{"formula": "Cr3BN", "sg": "Cmcm", "xc": "DFT (r2SCAN)", "density [g/cm³]": 6.41, "energy relative to competing phases [meV/atom]": 196, "atomisation energy per atom [eV per atom]": 4.64, "D(EF) [per eV per atom]": 0.55}
{"formula": "Ti9Sn4O26", "sg": "P42/mnm", "case": "(001) surface", "xc": "DFT (r2SCAN)", "specific surface energy [J/m²]": 1.73}
{"formula": "SrGaO3", "sg": "Pm-3m", "xc": "DFT (r2SCAN)", "volume [Å3/atom]": 11.9}
{"formula": "Na2Au", "sg": "Fm-3m", "xc": "DFT (r2SCAN)", "net spin moment [μB/atom]": 0.00}
{"formula": "Li3Lu6Ag3Mg20S32", "sg": "R32", "xc": "DFT (r2SCAN)", "shear modulus G [GPa]": 49, "tensile modulus [GPa]": 120}
{"formula": "Ti5Si3", "sg": "P63/mcm", "xc": "DFT (r2SCAN)", "net spin moment [μB/atom]": 0.00}
{"formula": "Cu(BF4)F", "sg": "C2/m", "xc": "r2SCAN+U+rVV10, with HSE06's ε∞", "low-frequency dielectric constant": 3.7}
{"formula": "NaCuO", "sg": "Cmme", "case": "temperature: 600, bands: hse06, doping: 21", "xc": "Boltzmann transport at a constant relaxation time (r2SCAN's bands fitted to HSE06's, with spin-orbit coupling)", "thermoelectric power for 10²¹ holes/cm³ at 600 K assuming a constant relaxation time [μV K⁻¹]": 82, "hole conductivity effective mass at p = 10²¹ cm⁻³ and 600 K [m_e]": 1.15, "p-type Fermi surface complexity factor Nv*K* (10²¹ cm⁻³, 600 K)": 1.4, "peak thermoelectric power factor (PF) for holes at 600 K with a constant relaxation time of 10 fs [μW/(cm K²)]": 19.8, "peak thermoelectric power factor (PF) for holes along the most favourable axis at 600 K with a constant relaxation time of 10 fs [μW/(cm K²)]": 44.7, "peak σS² along the most favourable axis relative to σS² along the least favourable axis at equal p-type doping (600 K)": 34.1}
{"formula": "Mg5OS4", "sg": "R-3m", "xc": "r2SCAN+rVV10", "volume [Å3/atom]": 15.7}
{"formula": "Li3PtGaGe", "sg": "P3m1", "xc": "DFT (r2SCAN)", "density [g/cm³]": 7.03, "atomisation energy per atom [eV per atom]": 3.40, "D(EF) [per eV per atom]": 0.225}
{"formula": "Zr3RuC", "sg": "P4/mmm", "case": "(113) surface", "xc": "DFT (PBEsol)", "specific surface energy [J/m²]": 2.18}
{"formula": "RhSbSe", "sg": "Pca21", "xc": "DFT (r2SCAN)", "compression modulus [GPa]": 123}